DFT results

[r2SCAN+SOC] tetragonal NiCo9W2 (space group P4/mmm): MAE per unit volume = 0.79 MJ/m³, MAE = 0.083 meV per magnetic atom
[r2SCAN+SOC] ThCr2Si2-type KNi2Se2 (space group I4/mmm): MAE per unit volume = 0.91 MJ/m³, MAE = 0.29 meV per magnetic atom, anisotropy field = 8.4 T, magnetic hardness parameter √(K/(μ₀M_s²)) = 3.94, theoretical (BH)_max = 15 kJ/m³
[r2SCAN+SOC] tetragonal CoMnZrHf (space group P4mm): MAE per unit volume = 2.65 MJ/m³, MAE = 0.57 meV per magnetic atom
[r2SCAN+SOC] orthorhombic RuCoY (space group Imma): MAE per unit volume = 0.12 MJ/m³, MAE = 0.039 meV per magnetic atom
[r2SCAN+SOC] tetragonal MnB2H8 (space group I41/acd): MAE per unit volume = -0.010 MJ/m³, MAE = -0.0058 meV per magnetic atom
[r2SCAN+SOC] Zr3VCo8 (space group R3m): MAE per unit volume = 0.029 MJ/m³
[r2SCAN+SOC] orthorhombic ZnPt6Ni5 (space group Immm): MAE per unit volume = 1.49 MJ/m³, MAE = 0.30 meV per magnetic atom, anisotropy field = 8.0 T, magnetic hardness parameter √(K/(μ₀M_s²)) = 2.93, theoretical (BH)_max = 44 kJ/m³
[r2SCAN+SOC] monoclinic Fe2Zr3Sc2 (space group C2/m): MAE per unit volume = 0.038 MJ/m³, MAE = 0.017 meV per magnetic atom
[r2SCAN+SOC] tetragonal CoMnNbTi (space group P4mm): MAE per unit volume = -0.11 MJ/m³, MAE = -0.037 meV per magnetic atom
[r2SCAN+SOC] tetragonal Mn2TiHf (space group P4/mmm): MAE per unit volume = 0.37 MJ/m³, MAE = 0.075 meV per magnetic atom
[r2SCAN+SOC] tetragonal Al2PtIrNi2Mn2 (space group P-4m2): MAE per unit volume = -0.49 MJ/m³, MAE = -0.081 meV per magnetic atom
[r2SCAN+SOC] CrMnAu2 (space group I-4m2): MAE per unit volume = -1.46 MJ/m³
[r2SCAN+SOC] Co3Ga2Ge2 (space group Immm): MAE per unit volume = 0.078 MJ/m³, MAE = 0.022 meV per magnetic atom
[r2SCAN+SOC] rhombohedral Fe8Hf3Ge (space group R3m): MAE per unit volume = -0.35 MJ/m³, MAE = -0.046 meV per magnetic atom
[r2SCAN+SOC] trigonal InAg2GdO4 (space group P-3m1): MAE per unit volume = 0.19 MJ/m³, MAE = 0.15 meV per magnetic atom
[r2SCAN+SOC] monoclinic Ti5TlSe8 (space group C2/m): MAE per unit volume = 0.20 MJ/m³, MAE = 0.075 meV per magnetic atom
[r2SCAN+SOC] trigonal Ga6V10N (space group P-31m): MAE per unit volume = -0.011 MJ/m³, MAE = -0.0038 meV per magnetic atom
[r2SCAN+SOC] tetragonal VHf4N4 (space group I4/m): MAE per unit volume = 0.81 MJ/m³, MAE = 0.56 meV per magnetic atom
[r2SCAN+SOC] tetragonal In2Pt9Fe (space group P4/mmm): MAE per unit volume = -1.59 MJ/m³, MAE = -1.9 meV per magnetic atom
[r2SCAN+SOC] orthorhombic GaMnNb (space group Imma): MAE per unit volume = 0.64 MJ/m³, MAE = 0.18 meV per magnetic atom
[r2SCAN+SOC] orthorhombic GaCoY2 (space group Amm2): MAE per unit volume = 0.055 MJ/m³, MAE = 0.031 meV per magnetic atom
[r2SCAN+SOC] orthorhombic MnBa2Se3 (space group Cmcm): MAE per unit volume = 0.019 MJ/m³, MAE = 0.023 meV per magnetic atom
[r2SCAN+SOC] Rh2Pt5 (space group C2/m): MAE per unit volume = 4.65 MJ/m³, MAE = 1.5 meV per magnetic atom, anisotropy field = 27 T, magnetic hardness parameter √(K/(μ₀M_s²)) = 5.52, theoretical (BH)_max = 38 kJ/m³
[r2SCAN+SOC] tetragonal RuFe2MgC (space group P4/mmm): MAE per unit volume = 2.97 MJ/m³, MAE = 0.57 meV per magnetic atom